Calculated properties

formula & space group & system & theory & remark & result \\
\hline
GaP & - & S–vacancy defect pair (SP–VGa), charge -1, spin 1/2, about Cs symmetry, nucleus: Ga with 4 P at 2.37 to 2.41 Å, 2.37 Å from the atom with the most spin, mean of 2 alike & r2SCAN on HSE06 geometries & - & Voronoi spin population of the atom 0.024 electrons \\
calcium- and tin-codoped wurtzite AlN, with 25% and 25% of cation sites occupied, respectively & - & relaxed lattice parameters and positions (zero stress), one Al$_{24}$Ca$_{12}$Sn$_{12}$N$_{48}$ SQS, no configurational averaging & DFT-HSE06 & not checked against measurements & unit-cell dimension a 3.372 Å; unit-cell edge c 5.317 Å \\
diamond cubic Si & Fd-3m & Au on Si's site next to interstitial Na, charge +1, spin 1/2, about Cs symmetry, nucleus: Si with 4 Si at 2.35 to 2.47 Å and 1 Na at 2.77 Å, 4.46 Å from the atom with the most spin, mean of 2 alike & PBEsol on HSE06 geometries & the ground state is unsure & Voronoi spin population of the atom 0.016 electrons \\
Pt & No. 225 & solute Co on the (111) surface, unreconstructed stepped (332) surface, 12.8 Å wide terraces, close-packed B steps with triangular microfacets, one step-edge Pt replaced by Co every 8.3 Å along the edge & LDA on rescaled PBEsol geometries & - & local magnetic moment on Co 2.0 Bohr magnetons \\
4H-SiC & - & S at the C position complexed with vanadium at the Si position, 4H polytype, charge 0, spin 3/2, on the quasi-cubic site of C and the quasi-cubic site of Si, about Cs symmetry, nucleus: Si with 4 C at 1.82 to 1.91 Å, 3.14 Å from the atom with the most spin, mean of 2 alike & r2SCAN on HSE06 geometries & - & Voronoi spin population of the atom 0.024 electrons \\
α-Al$_{2}$O$_{3}$ & - & C–La defect pair (CAl–LaAl), energetically preferred configuration in each charge state & DFT-r2SCAN & not checked against measurements & relaxation volume in charge state +1 with the Fermi level at the valence band maximum 20.2 Å3; relaxation volume ΔV$_{rel}$ of the +1 charge state, Fermi energy at the conduction band edge 28.2 Å3; change in formation energy per unit tensile biaxial strain in the (001) plane for charge state +1 with the Fermi level at the valence band maximum -412 meV/%; minimum ∂E$_{form}$/∂ε over orientations, uniaxial tension along [100] with lateral relaxation, charge state +1, Fermi level at E$_{v}$ -181 meV/%; max ∂E$_{form}$/∂ε for [100] uniaxial stress, tension positive, maximum taken over orientations, charge state q = +1, ε$_{F}$ = VBM -115 meV/% \\
gaseous SiCl2(NMe2)2 & - & name: dichlorobis(dimethylamino)silane & binary-encounter-Bethe (BEB) theory on G0W0 levels//ωB97X-D3(BJ) & not checked against measurements & electron energy at which the ionization cross section peaks 72 eV \\
amorphous multicomponent oxide with In, Ga and Zn cations in a mole ratio of 4:1:1 & - & nearest metal to an H on metal at an O vacancy holding two H (charge 0) & r2SCAN ΔSCF & not checked against measurements; a learned potential made the glass; some sites include a lasting rearrangement of the glass & average In 3d chemical shift at 10 indium sites from the mean indium binding energy in the defect-free film 0.00 eV; In 3d XPS binding-energy shift from the element's average in the defect-free film (lowest of 10 sites occupied by In) -0.54 eV; In 3d chemical shift with respect to the average In 3d binding energy in the defect-free film, highest of 10 sites where that atom is indium 0.32 eV; site-to-site variation (1σ) in the In 3d core-level shift across the 10 sites where the atom in question is In 0.25 eV; average In 3d binding energy of the 4 sites bonded to 4 O and 1 H minus the average for In in the defect-free film 0.11 eV; average In 3d binding energy of the 5 sites bonded to 5 O and 1 H minus the average for In in the defect-free film -0.08 eV \\
hydrolytic cleavage of the indium–nitrogen bond of the InN model compound In(OH)F(H$_{2}$O)-NHIn(OH)$_{2}$(H$_{2}$O) by H2O in an aqueous medium & - & neat H₂O, hydrolytic route, 3 added explicit H₂O & ωB97M-V/SMD//B3LYP-D4 & this method missed its lab check; the change with temperature is unreliable; the metal has fewer neighbors than in many solids, so may react far more easily than its film; the metal may hold too few waters; ωB97M-V's barriers on metals are below measured ones; forms with a further bridge, which can be much lower, were left out & Gibbs free energy of activation ΔG‡ at 80 °C for the greatest climb from the reactants or any previously reached minimum 65.1 kJ/mol; log₁₀(k$_{TST}$/s⁻¹) per bond (pure H₂O, 80 °C) 3.2; Gibbs free energy of activation ΔG‡ at 160 °C for the greatest climb from the reactants or any previously reached minimum 67.4 kJ/mol \\
α-cristobalite SiO2(101) with 4.9 single silanols per nm² & - & band of the bend of OH bonded to Hf (2 modes per cell) at the reacting site before the step Hf-O-H* + Hf(NMe2)4 → Hf-O-Hf(NMe2)3* + HNMe2 (earlier: HfCl4 binds at O-H and loses Cl as HCl, then H2O replaces the grafted group's Cl with OH, releasing HCl (three times)), 1.6 nm² cell & r2SCAN+rVV10 & not checked against measurements; less sure, as it couples to atoms that were held & IR band intensity per simulation cell (electric field along the surface normal) 7.5 km/mol \\
Ir monomer on Ni(100) & - & - & r2SCAN+rVV10 & this method missed its lab check on barriers & hopping barrier along the easiest diffusion direction 1.175 eV; energy barrier for the exchange mechanism with a surface atom 1.053 eV \\
HfZrO$_{4}$ & No. 7 & Al–W defect pair (AlHf–WHf), polar orthorhombic phase, Hf and Zr in alternate (001) planes, charge -2, spin 3/2, about C1 symmetry, nucleus: O with 2 Zr at 2.01 to 2.14 Å and 1 W at 2.07 Å, 2.07 Å from the atom with the most spin & DFT-HSE06 & the sign means little, as η is near 1 & quadrupolar coupling constant χ of oxygen-17 -2.09 MHz; η 0.93 \\
a-Hf$_{0.5}$Zr$_{0.5}$O$_{2}$-coated a-SiO$_{2}$ & - & O atom (bonded to 3 Zr at 2.02 to 2.20 Å; 2.1 Å from the defect's centre; 5.1 Å into the amorphous Hf0.5Zr0.5O2 from the interface) at an O vacancy (charge +2; 5.6 Å into the amorphous Hf0.5Zr0.5O2 from the interface) in a stack & PBEsol ΔSCF on HSE06 geometries & atoms' shifts narrowly missed their lab check; one small model of the interface; includes a wider rearrangement of the stack & O 1s chemical shift relative to the same atom in the absence of the defect 0.33 eV; initial-state part of the defect-induced O 1s BE shift (same atom, with vs. without the defect) 0.43 eV; O 1s ΔBE, final-state part (with defect minus without, same atom) -0.10 eV \\
N/Ir(100) with 13.6 N atoms nm⁻² adsorbed on the originally clean surface & - & 1.18 nm² slab cell & r2SCAN+rVV10 & a rebuilt layer, which a real surface needn't reach; from a provisional projection & mean N-Ir ICOHP for added nitrogen bonded to 3 Ir -5.01 eV; mean nitrogen–iridium bond order (ICOBI) for added nitrogen bound to 3 Ir 0.69 \\
reduced-density amorphous InGaZnO$_{4}$ (ρ = 5.24 g cm⁻³) & - & H atom (neighbours Zn at 1.54 Å (which has 3 O), In at 2.31 Å (6 O); nearest O at 2.47 and 2.55 Å) at an O vacancy with one H 4.1 Å away (charge 0; as H on metal; the missing O was bonded to 2 In and 1 Zn; the metals nearest to the vacant site are In at 1.8 Å, In at 1.9 Å, Zn at 2.2 Å, Zn at 2.5 Å and In at 3.5 Å) & LAK on r2SCAN geometries & a learned potential made the glass; this form is never the stable one in HSE06 & local s spin magnetization inside the PAW sphere 0.002 electrons \\
fluorinated anatase TiO$_{2}$(101) bearing F at 5.2 terminal and 5.2 bridging sites per nm² & - & O atom (in Cl2MoO2; bonded to Mo, and to 2 Ti of the surface) of reacted MoO2Cl2 (turned into Cl2FMoO2 (with F from the slab, on F and Ti)), surface coverage 0.86 nm⁻² & r2SCAN+rVV10 & other products may be lower & length of the O–Mo bond 2.04 Å; shortest O(adsorbate)–Ti(surface) bond length 1.94 Å; longest O–Ti(surf) bond length 2.00 Å; vertical distance above the highest heavy atom of the adsorbate-free surface -1.0 Å \\
regular Si-Si bond near the SiO$_{2}$/Si(001) interface (model 3) & - & 1.6 Å into the Si from interface 1, total charge 0, reaction: Si-Si + NH3 → Si-NH2 + H-Si & r2SCAN+rVV10 & one path at one site in one model; not checked against measurements & initial-state energy on the reaction path, measured from the bare neutral site and isolated NH$_{3}$ -0.30 eV; energy of the final state with respect to the neutral site plus free NH$_{3}$ 0.77 eV \\
cassiterite (SnO$_{2}$) & - & Ga–H defect pair ($\mathrm{Ga_{Sn}}$–$\mathrm{H_{i}}$), charge +1, spin 1/2, about C1 symmetry, nucleus: Sn with 6 O at 2.00 to 2.18 Å, 2.18 Å from the atom with the most spin & PBEsol on HSE06 geometries & the isotropic part lacks core polarization & ¹¹⁹Sn isotropic hyperfine parameter 134 MHz; anisotropic ¹¹⁹Sn hyperfine coupling constant b (A∥ = a + 2b) 2.95 MHz \\
MgO & - & Sc–vacancy defect pair (ScMg–VO), energetically preferred configuration in each charge state & DFT-HSE06 & the supercell may bias an open shell's anisotropy; not checked against measurements & change in defect formation energy at -1.5% volumetric strain under hydrostatic deformation, charge state 0 120 meV; change in defect formation energy at +1.5% volumetric strain under hydrostatic deformation, charge state 0 -120 meV; ΔE$_{f}$ at -2% biaxial strain in the (001) plane, lowest-energy defect orientation, q = 0 134 meV; ΔE$_{f}$ at +2% biaxial strain in the (001) plane, lowest-energy defect orientation, q = 0 -264 meV; ΔE$_{form}$ (-1% strain, uniaxial stress ∥ [110], q = 0, most stable orientation) 32 meV; ΔE$_{form}$ (+1% strain, uniaxial stress ∥ [110], q = 0, most stable orientation) -65 meV \\
amorphous Ga-Zn mixed oxide with a molar Ga-to-Zn ratio of 2:1 & - & O atom (bonded to 2 Ga and 1 Zn at 1.87 to 1.94 Å), defect-free quenched configuration #4 & HSE06 on r2SCAN geometries & such values missed their lab check; a learned potential made the glass & ¹⁷O C_Q 5.36 MHz \\
AlN & - & Ti–Zn defect pair (TiAl–ZnAl), charge -1, spin 1/2, about Cs symmetry, nucleus: Al with 4 N at 1.85 to 1.90 Å, 3.19 Å from the atom with the most spin, mean of 2 alike & PBEsol on HSE06 geometries & the sign means little, as η is near 1 & aluminum-27 nuclear quadrupole coupling eQV_zz/h 2.16 MHz \\
monoclinic Ga$_{2}$O$_{3}$ & - & Sn–Zn defect pair (SnGa–ZnGa), energetically preferred configuration in each charge state & DFT-HSE06 & the pair may not be bound; the supercell may bias an open shell's anisotropy; not checked against measurements & lowest eigenvalue of the elastic dipole tensor in charge state +2, with the Fermi level at the VBM (positive for lattice expansion) 10.1 eV; elastic dipole P$_{mid}$ (intermediate eigenvalue, positive for outward expansion of the crystal), charge +2, E$_{F}$ = VBM 14.5 eV; highest elastic dipole principal value for the defect with charge +2, Fermi level at the top of the valence band (expansion positive) 15.9 eV \\
Ru(CH3CH(CH2)CH3)Cl(CO)3 adsorbed on Al/Ru-terminated RuAl(110) & - & - & rev-vdW-DF2 & a ligand is bound by another atom than usual & d$_{min}$(Ru–Al), adsorbate Ru to surface Al 2.58 Å; shortest adsorbate-surface Ru-Ru bond length 2.69 Å; d$_{min}$(C–Ru), adsorbate C to surface Ru 1.99 Å; d$_{min}$(C–Al), adsorbate C to surface Al 2.32 Å; d$_{min}$(O–Ru), adsorbate O to surface Ru 2.22 Å; d$_{min}$(Cl–Ru), adsorbate Cl to surface Ru 2.50 Å \\
near-interface Si_C defect in SiO$_{2}$/4H-SiC(1$\bar{1}$00) & - & on the 4H-SiC side, 5.6 Å from interface 1, site with 4 Si nearest neighbors & DFT-r2SCAN & one site in one model; the same calculation in HSE06 missed its lab check & effective correlation energy U_eff at charge state +1 0.31 eV \\
InAl$_{7}$N$_{8}$ & No. 8 & Au at the In position (AuIn), chemically ordered alloy & DFT-r2SCAN & the spin is unsure & number of unpaired electrons in the +2 charge state 2; number of unpaired electrons in the +1 charge state 3; number of unpaired electrons in the 0 charge state 2; number of unpaired electrons in the -1 charge state 1; number of unpaired electrons in the -2 charge state 0.0; Au local moment for q = +2 (PAW sphere) 0.46 Bohr magnetons \\
sublimation 1/2 Ti2(iPr-amd)2Cl6(s) → TiC8Cl3H17N2(g) & - & molecular solid, P21/c, 2 f.u. per primitive cell & rev-vdW-DF2 & this method missed its lab check on differences between like compounds; this functional's sublimation energies depend on the pseudopotentials & magnitude of the static lattice energy (vibrations neglected) 121.5 kJ/mol; Δ$_{sub}$H at 298 K 117.4 kJ/mol \\
product complex of the gas-phase oxygen transfer IrCl(CO)2 + N2O → IrOCl(CO)2 + N2 & - & total electron spin 0 & PBE0-D3(BJ)//ωB97X-D3(BJ) & not checked against measurements; strong spin-orbit coupling is left out & relative enthalpy at 298 K (vs. separated reactants) -34.9 kJ/mol \\
interstitial-type O defect near the interface of a monoclinic ZrO$_{2}$(001) layer on non-crystalline SiO$_{2}$ & - & 2.4 Å into the monoclinic ZrO2 from interface 1, bonded to 1 O at charge +2, bonded to 1 Si + 1 Zr at charge -2 & DFT-HSE06 & one site in one model; a metastable level; the defect moves or rebonds away from this site; this method missed its lab check & thermodynamic transition level ε(0/-1) relative to the valence band maximum of amorphous SiO$_{2}$ 3.03 eV; E$_{CBM}$(a-SiO$_{2}$) − ε(0/-1) 4.45 eV; trap energy above the monoclinic ZrO$_{2}$ valence band, -1/-2 transition 2.00 eV; (-1/-2) charge transition level below the CBM of monoclinic ZrO$_{2}$ 3.20 eV; thermodynamic transition level ε(-1/-2) relative to the valence band maximum of amorphous SiO$_{2}$ 2.54 eV; E$_{CBM}$(a-SiO$_{2}$) − ε(-1/-2) 4.93 eV \\
Co & No. 194 & He in an interstitial position ($\mathrm{He_{i}}$), ferromagnetic, 1 bar of He gas, solid solution only (no compound) & RPBE & not checked against measurements & base-10 logarithm of the solid solubility of helium at 100 °C in atoms per matrix atom -70.2; base-10 logarithm of the solid solubility of helium at 400 °C in atoms per matrix atom -41.4; base-10 logarithm of the solid solubility of helium at 800 °C in atoms per matrix atom -28.0 \\
interstitial O near the interface of amorphous Al2O3 on amorphous SiO2 & - & 0.5 Å into the amorphous Al2O3 from interface 2, bonded to 1 O + 1 Si at charge +1, bonded to 1 Al + 1 Si at charge -2 & DFT-HSE06 & one site in one model; the defect moves or rebonds away from this site; this method missed its lab check & effective correlation energy U_eff at charge state -1 0.27 eV \\
amorphous SiO2 on amorphous InGaZnO4 (model 2) & - & Si atom (bonded to 3 O at 1.61 to 1.62 Å and 1 N at 1.69 Å; bonded to the added N; 5.2 Å into the amorphous SiO2 from the other interface) at an O vacancy with added NH (charge 0; 6.3 Å into the amorphous SiO2 from the interface) in a stack & PBEsol ΔSCF on HSE06 geometries & atoms' shifts narrowly missed their lab check; one small model of the interface; the frozen core made Si's shifts 12% too large in test molecules & Si 2p chemical shift relative to the same atom in the absence of the defect -0.39 eV; initial-state part of the defect-induced Si 2p BE shift (same atom, with vs. without the defect) -0.29 eV; Si 2p ΔBE, final-state part (with defect minus without, same atom) -0.10 eV \\
bare CoSi2(111), ending in a Si-Co-Si trilayer & - & ordered monolayer of the thiol C18H38S (R-SH → RS* + ½ H2, R = octadecyl), 3.28 molecules per nm², 2 per cell & r2SCAN+rVV10 on rev-vdW-DF2 geometries & this kind of calculation missed its lab check; such changes were mostly too negative & coating-induced work function change -1.71 eV \\